Computed values

At the HSE06 level, Si substituting for Ga in zinc-blende GaP [F-43m] (25% Si) shows a computed widest gap near the Fermi level of 2.036 eV and a computed gap between filled and empty levels of 0.000 eV. In the lab, undoped GaP (cubic, F-43m) shows a band gap of 2.26 eV (300 K).